First-principles data

[r²SCAN] In-Ga-Zn oxide (amorphous, 2:3:1 metal atomic ratio), O atom (bonded to 1 In and 2 Ga; 2.90 Å from the defect) at an O vacancy (charge 0; the missing O was bonded to 2 Ga and 1 Zn; nearest metals Ga at 1.5 Å, Zn at 1.8 Å, In at 2.5 Å, Ga at 3.0 Å and Zn at 3.2 Å) (remark: not checked against measurements; a learned potential made the glass; with the core hole its sign may differ): initial-state O 1s binding-energy shift (relative to its element's mean in the defect-free film) = 0.33 eV, initial-state O 1s binding-energy shift (relative to the same atom without the defect) = -0.46 eV